Computed values

crystal	case	method	remark	result
F_O in amorphous In-Ga-Zn-O (In:Ga:Zn = 2:1:1)	on a threefold-coordinated O site with Ga (1.86, 1.90 Å) and In (2.05 Å) neighbors in the pristine host	DD-PBE0	a learned potential made the glass; not checked against measurements; one site in one model; includes a lasting rearrangement of the glass	E_CBM - E(+/-) 0.15 eV
gaseous Rh(NH2)(chd)	name: amido(1,3-cyclohexadiene)rhodium	ωB97M-V//ωB97X-D3(BJ)	-	Rh 4d AO contribution to the ionized MO (vertical ionization) 72 %; N 2p AO contribution to the ionized MO (vertical ionization) 9 %; C 2p AO contribution to the ionized MO (vertical ionization) 8 %; Rh 5s AO contribution to the ionized MO (vertical ionization) 8 %; rms radius of the orbital vacated by ionization without geometry relaxation 1.4 angstrom
gaseous tricarbonyl(1,3-cyclohexadiene)ruthenium (Ru(chd)(CO)3)	C atom (bonded to 2 H and 2 C; one of 2 alike), free molecule	r2SCAN on r2SCAN+rVV10 geometries	-	net Bader charge of the carbon atom in the ground state 0.06 e; Q_Bader of C (final state, incl. core-hole charge) -1.06 e
CF₃⁻ + As(CF₃)₂ fragmentation channel in DEA to gaseous As(CF₃)₃	-	B2GP-PLYP-D3(BJ)//ωB97X-D3(BJ)	not checked against measurements	thermochemical threshold at 0 K 0.87 eV